With r2SCAN meta-GGA, we obtain for AuLaSb2 (P4/nmm) (element: Au) an average Au 4f7/2 screening shift of 0.17 eV.

Calculations on Au3Cs (I41/amd) (element: Au) with r2SCAN meta-GGA yield an average Au 4f7/2 screening shift of 0.30 eV.

With r2SCAN meta-GGA, we obtain for Au3Rb (P6/mmm) (element: Au) an average Au 4f7/2 screening shift of 0.25 eV.